DFT results

- gahnite (zinc aluminate): revPBE+D3(BJ) calculated E_g (direct) 4.153 eV
- Ag2In (space group R-3m): revPBE average band velocity magnitude at E_F 11.69 10⁵ m/s
- LiAu5 (space group F-43m): DFT-r2SCAN ΔH_f -0.14 eV per atom
- In2PSb (space group P-4m2): DFT (LDA) ΔH_f -0.11 eV per atom